Calculated properties

[r2SCAN+rVV10] P2O5 [No. 4]: energy of formation = -2.10 eV/atom; vs lab value: P4O10 (hexagonal (H form), R3c): formation enthalpy -713.2 kcal/mol (298 K)
[r2SCAN+U] CaCoTeO5 [No. 15]: energy of formation = -1.87 eV/atom